Simulation summary

r²SCAN+rVV10 run on antipolar Pbca-ZrO2 with 6.25% of the host cations replaced by magnesium and 12.5% by tantalum, stress-free, one quasi-random Zr26Ta4Mg2O64 cell (remark: not checked against measurements) finished: theoretical band gap (counting any defect levels) = 3.72 eV